## Au5Al (P-62m)
hybrid DFT (HSE06) results
mean density of states in a window of roughly ±0.2 eV centred on E$_F$: 0.246 states/eV per atom

## CaTiTeO$_6$ (P312, No. 149)
DFT (r2SCAN) results
electron effective mass m*: 0.86 m_0